Simulation summary

Within PET-MAD-S 1.6 (machine-learned potential), ordered TiSi0.5Ge0.5 (Pmma) (biaxially strained by +3% in the (100) plane) (remark: doubtful: it relaxed to a cell whose proportions differ from the given one's by over 8%) is found to have a total energy per atom referenced to zero strain of 4.301 meV per atom and a direction-averaged in-plane stress σ_ip (positive for tension) of 1.380 GPa.
Within MACE-MPA-0 (machine-learned potential), Sr3Ru2O7 (I4/mmm) (+2% uniaxial strain along [100], other dimensions held) is found to have a total energy per atom referenced to zero strain of 2.965 meV per atom and a longitudinal stress in uniaxial tension (+) or compression (−) of 3.446 GPa.
Bi2GeSb2Te7 (P-3m1) ((0001) biaxial strain, ε_∥ = +1.5%, ε_⊥ = 0) was studied in rev-vdW-DF2, where its total energy per atom referenced to zero strain equals 3.674 meV per atom and its direction-averaged in-plane stress σ_ip (positive for tension) equals 1.332 GPa.
Within PET-OMAD-S (machine-learned potential), AlIn2N5Sc2 (R3m) (under uniaxial strain of -1.5% in the [0001] direction) is found to have a total energy per atom referenced to zero strain of 2.915 meV per atom and a longitudinal stress in uniaxial tension (+) or compression (−) of -5.561 GPa.
Within DFT (PBEsol), ordered In0.25Al0.75N (Cm) (+1% [001] uniaxial strain, lateral dimensions fixed) is found to have a total energy per atom referenced to zero strain of 1.055 meV per atom and a longitudinal stress in uniaxial tension (+) or compression (−) of 3.091 GPa.
Ti2VC3 (Immm) (+1% biaxial strain in the (100) plane, other dimensions held) was studied in DFT (PBEsol) (remark: doubtful), where its total energy per atom referenced to zero strain equals 3.967 meV per atom.
ordered Ba0.5Sr0.5Bi3 (P4/mmm) (under uniaxial strain of -3% in the [100] direction) was studied in DFT (PBEsol) (remark: doubtful), where its total energy per atom referenced to zero strain equals 2.157 meV per atom.
Within GFN1-xTB (tight binding), ordered Sn0.1Ge0.1Si0.8 (R3m) ((0001) biaxial strain, ε_∥ = +1.5%, ε_⊥ = 0) is found to have a total energy per atom referenced to zero strain of 5.621 meV per atom and a direction-averaged in-plane stress σ_ip (positive for tension) of 2.495 GPa.
Within MEAM (force field), CoMn2Ni (Pmmm) (biaxially strained by -1% in the (001) plane) is found to have a total energy per atom referenced to zero strain of 1.967 meV per atom and a direction-averaged in-plane stress σ_ip (positive for tension) of -2.733 GPa.
Within PET-OMat-S (machine-learned potential), a free-standing 2D crystal of HfSSe (strained +2.4% along both in-plane axes) is found to have a total energy per atom referenced to zero strain of 12.28 meV per atom and an average in-plane stress σ_2D (+ tensile, − compressive) of 1.944 N/m.
α-cadmium(II) sulfate ((001) biaxial strain, ε_∥ = +3%, ε_⊥ = 0) was studied in DFT (PBE), where its total energy per atom referenced to zero strain equals 9.784 meV per atom and its direction-averaged in-plane stress σ_ip (positive for tension) equals 3.670 GPa.
Within SevenNet-0 (machine-learned potential), Cu3NiPt2 (Cm) (biaxially strained by -1% in the (001) plane) is found to have a total energy per atom referenced to zero strain of 2.733 meV per atom and a direction-averaged in-plane stress σ_ip (positive for tension) of -3.453 GPa.
Within rigid-ion Morse (force field), BST 50/50 (Imm2) (biaxially strained by +1.2% in the (010) plane) (remark: doubtful) is found to have a total energy per atom referenced to zero strain of 2.430 meV per atom and a direction-averaged in-plane stress σ_ip (positive for tension) of 2.591 GPa.
Within MACE-MPA-0 (machine-learned potential), a free-standing 2D crystal of tungsten disulphide (strained +3% along both in-plane axes) is found to have a total energy per atom referenced to zero strain of 22.30 meV per atom and an average in-plane stress σ_2D (+ tensile, − compressive) of 3.621 N/m.
NaNO3 (R32) (+4.5% shear strain between [1-100] and [0001]) was studied in DFT (PBE), where its total energy per atom referenced to zero strain equals 0.684 meV per atom and its shearing stress (τ) equals 0.354 GPa.
Within rigid-ion Morse (force field), magnesia (biaxially strained by +1% in the (001) plane) is found to have a total energy per atom referenced to zero strain of 1.848 meV per atom and a direction-averaged in-plane stress σ_ip (positive for tension) of 3.028 GPa.
Cu4Al3 (C2/m) (+2% biaxial strain in the (001) plane) was studied in PET-OMat-S (machine-learned potential), where its total energy per atom referenced to zero strain equals 3.928 meV per atom and its direction-averaged in-plane stress σ_ip (positive for tension) equals 2.389 GPa.
Within DFT (PBEsol), In4O4SSe (P-6m2) (biaxially strained by -0.5% in the (0001) plane) is found to have a total energy per atom referenced to zero strain of 0.584 meV per atom and a direction-averaged in-plane stress σ_ip (positive for tension) of -0.976 GPa.
Within DFT (PBE), thortveitite-type Mg2As2O7 (C2/m) (-1% biaxial strain in the (001) plane) is found to have a total energy per atom referenced to zero strain of 1.269 meV per atom and a direction-averaged in-plane stress σ_ip (positive for tension) of -1.431 GPa.
rock-salt LiCl (Fm-3m) (-2% biaxial strain in the (110) plane) was studied in PET-OMAD-S (machine-learned potential), where its total energy per atom referenced to zero strain equals 3.242 meV per atom and its direction-averaged in-plane stress σ_ip (positive for tension) equals -1.664 GPa.
As3LaSb2 (P-6m2) (biaxially strained by +1.5% in the (10-10) plane) was studied in PET-OMAD-S (machine-learned potential), where its total energy per atom referenced to zero strain equals 2.645 meV per atom and its direction-averaged in-plane stress σ_ip (positive for tension) equals 1.093 GPa.
strontium boride (Pm-3m) (under uniaxial strain of -0.8% in the [110] direction) was studied in DFT (PBEsol), where its total energy per atom referenced to zero strain equals 0.479 meV per atom and its longitudinal stress in uniaxial tension (+) or compression (−) equals -1.761 GPa.
Within DFT (r2SCAN), ordered Ga0.5Al0.5N (P3m1) (biaxially strained by -0.8% in the (0001) plane) is found to have a total energy per atom referenced to zero strain of 2.237 meV per atom and a direction-averaged in-plane stress σ_ip (positive for tension) of -3.905 GPa.
Within PET-MAD-S 1.6 (machine-learned potential), hafnium mononitride (P6_3/mmc) ((0001) biaxial strain, ε_∥ = -3%, ε_⊥ = 0) is found to have a total energy per atom referenced to zero strain of 40.70 meV per atom and a direction-averaged in-plane stress σ_ip (positive for tension) of -20.76 GPa.
Within DFT (PBE), kappa-aluminium oxide (biaxially strained by -1.2% in the (010) plane) is found to have a total energy per atom referenced to zero strain of 3.301 meV per atom and a direction-averaged in-plane stress σ_ip (positive for tension) of -4.510 GPa.
Within PW91, HgP6Sn3Zn2 (P-4m2) ((110) biaxial strain, ε_∥ = +2%, ε_⊥ = 0) is found to have a total energy per atom referenced to zero strain of 7.931 meV per atom and a direction-averaged in-plane stress σ_ip (positive for tension) of 2.495 GPa.
O6SiSnZn2 (R3) ([0001], [1-100] shear strain component = +3.38%) was studied in DFT (PBE), where its total energy per atom referenced to zero strain equals 3.088 meV per atom and its shearing stress (τ) equals 2.832 GPa.
Within PET-MAD-S 1.6+D3(BJ) (machine-learned potential), skippenite (Bi2Se2Te) (R-3m) (+0.8% uniaxial strain along [11-20]) is found to have a total energy per atom referenced to zero strain of 0.318 meV per atom and a longitudinal stress in uniaxial tension (+) or compression (−) of 0.404 GPa.
Within rev-vdW-DF2, ordered MoS0.25Te1.75 (P3m1) (biaxially strained by -1.2% in the (0001) plane) is found to have a total energy per atom referenced to zero strain of 3.562 meV per atom and a direction-averaged in-plane stress σ_ip (positive for tension) of -1.940 GPa.
GeN2OSi (P2_1) (under uniaxial strain of -2% in the [010] direction) was studied in DFT (PBEsol), where its total energy per atom referenced to zero strain equals 4.397 meV per atom and its longitudinal stress in uniaxial tension (+) or compression (−) equals -5.067 GPa.
delta-AuSn (P63/mmc) (+2% uniaxial strain along [11-20]) was studied in DFT (r2SCAN) (remark: doubtful), where its total energy per atom referenced to zero strain equals 0.540 meV per atom.
Within DFT (PBEsol), C2InNb (P6_3mc) (biaxially strained by -1.2% in the (11-20) plane) is found to have a total energy per atom referenced to zero strain of 3.052 meV per atom and a direction-averaged in-plane stress σ_ip (positive for tension) of -2.545 GPa.